Calculated properties

[r2SCAN+SOC] Au3Sn3Sr (#59), neutral gold vacancy (6-fold site), periodic cell with 28 atoms: electronic density of states near the Fermi level (within about 0.4 eV) = 0.328 states/eV per atom
[MS1] N6Nb2TiV3 (#1), neutral vanadium vacancy (site 3 of 3), periodic cell with 36 atoms: electronic density of states near the Fermi level (within about 0.4 eV) = 0.360 states/eV per atom, spin polarisation of the electronic states near the Fermi level = 7.52 %, total magnetic moment per cell = 7.995 Bohr magnetons, largest single-site spin moment (m_max) = 1.549 Bohr magnetons
[DFT (r2SCAN)] CdIr15V16 (#139): electronic density of states near the Fermi level (within about 0.4 eV) = 0.883 states/eV per atom
[r2SCAN+rVV10] HfPd4Se5Te5 (#156), neutral tellurium vacancy (site 3 of 5), periodic cell with 45 atoms: electronic density of states near the Fermi level (within about 0.4 eV) = 0.396 states/eV per atom
[MS1] AlCoFeNi (#216): electronic density of states near the Fermi level (within about 0.4 eV) = 0.645 states/eV per atom, spin polarisation of the electronic states near the Fermi level = -53.71 %, largest single-site spin moment (m_max) = 3.014 Bohr magnetons
[DFT (r2SCAN)] C15 TaV2, lead substituting for tantalum, substitution level 1/8: electronic density of states near the Fermi level (within about 0.4 eV) = 1.003 states/eV per atom
[BEEF-vdW] Ti5Ni3 (P4/mmm), Sc substituting for Ti (14-fold site), 1 in 20: electronic density of states near the Fermi level (within about 0.4 eV) = 1.120 states/eV per atom
[vdW-DF-C09] Ir2RhW (#38), neutral tungsten vacancy (site 1 of 2), periodic cell with 32 atoms: electronic density of states near the Fermi level (within about 0.4 eV) = 0.625 states/eV per atom
[HISS] Ca4PSn (#123), bismuth substituting for tin, substitution level 1/4: electronic density of states near the Fermi level (within about 0.4 eV) = 0.328 states/eV per atom
[DFT (r2SCAN)] MgLaPtGe2 (I-4m2), Au substituting for Pt, 1 in 5: electronic density of states near the Fermi level (within about 0.4 eV) = 0.228 states/eV per atom
[DFT (r2SCAN)] Cu5Mg (#191): electronic density of states near the Fermi level (within about 0.4 eV) = 0.318 states/eV per atom
[DFT (r2SCAN)] CrIr2Rh (#123), neutral rhodium vacancy, periodic cell with 32 atoms: electronic density of states near the Fermi level (within about 0.4 eV) = 0.884 states/eV per atom, spin polarisation of the electronic states near the Fermi level = 25.13 %, largest single-site spin moment (m_max) = 2.599 Bohr magnetons
[DFT (r2SCAN)] Ir8Y3Zr (#8), calcium substituting for yttrium (next to 12 Ir, 1 Y and 3 Zr), substitution level 1/9: electronic density of states near the Fermi level (within about 0.4 eV) = 0.685 states/eV per atom
[hybrid DFT (HSE06)] AuGeHf4N2 (#187), gallium substituting for gold, substitution level 1/4 (remark: doubtful): electronic density of states near the Fermi level (within about 0.4 eV) = 0.310 states/eV per atom
[DFT (LDA)] CrMo7N8 (#156), bismuth substituting for molybdenum (site 3 of 3), substitution level 1/14: electronic density of states near the Fermi level (within about 0.4 eV) = 0.478 states/eV per atom, spin polarisation of the electronic states near the Fermi level = -1.69 %, total magnetic moment per cell = 0.455 Bohr magnetons, largest single-site spin moment (m_max) = 0.490 Bohr magnetons
[HSEsol] CaGa2Ru (#166), silver substituting for ruthenium, substitution level 1/8: electronic density of states near the Fermi level (within about 0.4 eV) = 0.341 states/eV per atom
[optB88-vdW] As3Cu4GeSr2 (#115), neutral nitrogen in an interstitial position, periodic cell with 30 atoms: electronic density of states near the Fermi level (within about 0.4 eV) = 0.314 states/eV per atom
[DFT (r2SCAN)] Fe3Pt13 (#38): electronic density of states near the Fermi level (within about 0.4 eV) = 0.853 states/eV per atom, spin polarisation of the electronic states near the Fermi level = -23.27 %, largest single-site spin moment (m_max) = 3.410 Bohr magnetons
[AM05] Hf2Ta3Nb2C7 (R-3m): electronic density of states near the Fermi level (within about 0.4 eV) = 0.293 states/eV per atom
[AM05] NaCu4Se3S (P3m1): electronic density of states near the Fermi level (within about 0.4 eV) = 0.285 states/eV per atom
[hybrid DFT (HSE06)] Ag2Au3In3 (#193), nickel substituting for silver, substitution level 1/8: electronic density of states near the Fermi level (within about 0.4 eV) = 0.226 states/eV per atom
[DFT-PBEsol] AuBiMg2Pd4 (#166): electronic density of states near the Fermi level (within about 0.4 eV) = 0.403 states/eV per atom
[rVV10] HfMo3Se2Te6 (#156), chlorine substituting for tellurium (site 5 of 6), substitution level 1/24: electronic density of states near the Fermi level (within about 0.4 eV) = 0.416 states/eV per atom
[MS-PBEl] NbSn4Ta (#140): electronic density of states near the Fermi level (within about 0.4 eV) = 0.569 states/eV per atom
[rMGGAC] gamma-Fe, platinum at a substitutional site, substitution level 1/27: electronic density of states near the Fermi level (within about 0.4 eV) = 0.798 states/eV per atom, spin polarisation of the electronic states near the Fermi level = -72.80 %, total magnetic moment per cell = 76.46 Bohr magnetons, largest single-site spin moment (m_max) = 3.004 Bohr magnetons
[DFT-PBEsol] Y3Mn2Ge7 (P2/m), neutral Ge vacancy (site 3 of 4), 24-atom cell: electronic density of states near the Fermi level (within about 0.4 eV) = 0.642 states/eV per atom, spin polarisation of the electronic states near the Fermi level = -5.70 %, total magnetic moment per cell = 2.142 Bohr magnetons, largest single-site spin moment (m_max) = 1.587 Bohr magnetons
[vdW-DF3-opt2] TiB2 (P-3m1), Zr substituting for Ti, 1 in 18: electronic density of states near the Fermi level (within about 0.4 eV) = 0.139 states/eV per atom
[r2SCAN+SOC] Al5N4As (Cm), Se substituting for N (site 1 of 2), 1 in 12: electronic density of states near the Fermi level (within about 0.4 eV) = 0.097 states/eV per atom
[TM] CuGa2Sc (#123), tungsten substituting for scandium, substitution level 1/8: electronic density of states near the Fermi level (within about 0.4 eV) = 0.443 states/eV per atom
[optPBE-vdW] CuPd3Zn (#63), neutral palladium vacancy (site 2 of 3), periodic cell with 30 atoms: electronic density of states near the Fermi level (within about 0.4 eV) = 0.514 states/eV per atom
[rVV10] NbSe2 (#194), lutetium substituting for niobium (site 2 of 2), substitution level 1/12: electronic density of states near the Fermi level (within about 0.4 eV) = 0.623 states/eV per atom
[DFT-PBEsol] Y3CuAl3 (P-1), neutral Al vacancy (next to 2 Al), 28-atom cell: electronic density of states near the Fermi level (within about 0.4 eV) = 0.935 states/eV per atom